Computed values

When the aqueous reaction S(O)2(OH)(OOH) + SiH(OH)2(SiH3) → H2SO4 + Si(OH)3(SiH3) (undissociated molecules at 1 mol/L in pure water, no explicit solvent) is calculated with r2SCAN-D4/SMD//B3LYP-D4 (remark: checked against only a few measurements), the Gibbs free energy change for the reaction at 25 °C is -462.1 kJ mol⁻¹.
When the aqueous reaction HOCl + H16OSi10 (SMILES O[SiH]1[SiH]2[SiH2][SiH]3[SiH2][SiH]([SiH2]2)[SiH2][SiH]1[SiH2]3) → HCl + H16O2Si10 (SMILES O[SiH]1O[SiH]2[SiH2][SiH]3[SiH2][SiH]([SiH2]2)[SiH2][SiH]1[SiH2]3) (undissociated molecules at 1 mol/L in pure water, no explicit solvent) is calculated with ωB97M-V/C-PCM//B3LYP-D4 (remark: checked against only a few measurements), the Gibbs free energy change for the reaction at 25 °C is -419.4 kJ mol⁻¹.